Calculated properties

polar o-phase (Pca21) Hf₀.₅Zr₀.₅O₂ (011) film with 8 layers of metal ions and vacuum on both sides, polar axis [001], Hf planes alternating with Zr planes, 1×2 cell, 1 × (O²⁻ adsorbed on the + face, O²⁻ removed from the − face) per 75 Å² cell by r2SCAN+rVV10 (remark: not checked against measurements) → ECN of cation layer 7 from the P+ surface 6.4, ECN of cation layer 8 from the P+ surface 5.0